First-principles data

triclinic CuP2S6V (space group P1, #1)
functional: r2SCAN+rVV10
bulk modulus B: 36 GPa

NbMnNi2 (space group P4/mmm)
functional: r²SCAN
bulk modulus B: 178 GPa

trigonal La3Sb2Se (space group P-3m1, #164)
functional: r2SCAN+rVV10
bulk modulus B: 62 GPa

orthorhombic B2Ba3O6 (space group Pnnm, #58)
functional: r²SCAN
bulk modulus B: 69 GPa

tetragonal AgGa2LaNi (space group P4/nmm, #129)
functional: r²SCAN
bulk modulus B: 94 GPa

tetragonal AgMgSc2 (space group P4/mmm, #123)
functional: r²SCAN
bulk modulus B: 68 GPa

tetragonal Cr4Hf4Si7 (space group I4/mmm, #139)
functional: r²SCAN
bulk modulus B: 143 GPa

SrPdF6 (space group R-3)
functional: r²SCAN
bulk modulus B: 20 GPa

Ti4NbRh5 (space group P4/mmm)
functional: r²SCAN
bulk modulus B: 208 GPa

trigonal BiCaO6Ru (space group P-31c, #163)
functional: r²SCAN
bulk modulus B: 100 GPa

tetragonal B4MnNb5Ru10 (space group P4/m, #83)
functional: r²SCAN
bulk modulus B: 275 GPa

rhombohedral Hf3NbZn8 (space group R3m, #160)
functional: r²SCAN
bulk modulus B: 129 GPa

trigonal Al2C2Ta3Ti (space group P3m1, #156)
functional: r²SCAN
bulk modulus B: 192 GPa

tetragonal As3Mg4NaO12 (space group I-42d, #122)
functional: r²SCAN
bulk modulus B: 122 GPa

rhombohedral Ba3IrO9Ru2 (space group R-3m, #166)
functional: r²SCAN
bulk modulus B: 114 GPa

orthorhombic InS (space group Pnnm, #58)
functional: r²SCAN
bulk modulus B: 28 GPa

hexagonal GaRuZr (space group P-62m, #189)
functional: r²SCAN
bulk modulus B: 180 GPa

trigonal ordered Rb0.5K2.5As (space group P3m1, #156)
functional: r2SCAN+rVV10
bulk modulus B: 15 GPa

tetragonal Fe4Ir (space group I4/m, #87)
functional: r²SCAN
bulk modulus B: 206 GPa

monoclinic BiKO12P4 (space group P21/c, #14)
functional: r²SCAN
bulk modulus B: 57 GPa

triclinic FeLa5O16Re3 (space group P-1, #2)
functional: r2SCAN+U
bulk modulus B: 149 GPa

Ni2SnBi (space group Pmmn)
functional: r²SCAN
bulk modulus B: 113 GPa

AuCu3-type Ga3Lu
functional: r²SCAN
bulk modulus B: 77 GPa

monoclinic NbO6Sr3 (space group P21/c, #14)
functional: r²SCAN
bulk modulus B: 105 GPa

K3Fe2Se4 (space group Pnma)
functional: r2SCAN+rVV10
bulk modulus B: 25 GPa

La3BiN (space group Pm-3m)
functional: r2SCAN+rVV10
bulk modulus B: 77 GPa

tetragonal B2C2Pr (space group P4/mbm, #127)
functional: r²SCAN
bulk modulus B: 175 GPa

orthorhombic CaLa2Ni2 (space group Cmmm, #65)
functional: r²SCAN
bulk modulus B: 37 GPa

tetragonal Al4Fe3Pt (space group P4/mmm, #123)
functional: r²SCAN
bulk modulus B: 138 GPa

orthorhombic CaCoO4Sn (space group Imma, #74)
functional: r2SCAN+U
bulk modulus B: 136 GPa

HfAgGe (space group I4/mmm)
functional: r²SCAN
bulk modulus B: 129 GPa

La2MnIr3P4 (space group P-4m2)
functional: r²SCAN
bulk modulus B: 153 GPa